{"formula": "Hf2S2TeSe", "sg": "P3m1, #156", "case": "SL with (m, n) = (2, 2)", "xc": "PBE+D3(BJ)", "formation energy from the elements [eV/atom]": -1.4}
{"formula": "AuCuPd", "sg": "P2/m", "case": "1 + 1 superlattice", "xc": "PET-OMat-S (machine-learned potential)", "formation energy from the elements [eV/atom]": -0.1}
{"formula": "cubic BaZrO3", "xc": "PBEsol+SOC", "electron band mass [mₑ]": 0.50}
{"formula": "Ta2SiS2", "case": "isolated sheet", "xc": "r2SCAN meta-GGA", "calculated band gap [eV]": 0.0}